DFT results

formula  symmetry  system  functional  remark  result
Sr2CaP2  Pnma  -  r2SCAN  -  net magnetic moment 0.00 μB/atom
La2Rh4SnSb3  P-4m2  -  r2SCAN+rVV10  the magnetic order is undecided  net magnetic moment 0.08 μB/atom
Ag8MgZn15Ga8S32  I-4  -  r2SCANh  -  theoretical band gap 2.75 eV
Li2TeCl6  P-31m  -  the RPA on parting layers (on PBEsol's orbitals, with r2SCAN+rVV10's spacing and relaxation)  -  exfoliation energy by the RPA 9.8 meV/Å²
TlAg7Ga8O16  P1  -  r2SCANh  -  formation energy -1.38 eV/atom
RhSn2  Cmce  -  r2SCAN  -  formation energy -0.40 eV/atom
Gd2Si2O7  Pnma  -  r2SCAN  the magnetic order is undecided  net magnetic moment 0.00 μB/atom
La4H  P-43m  spin-paired calculation  r2SCAN  -  formation energy -0.13 eV/atom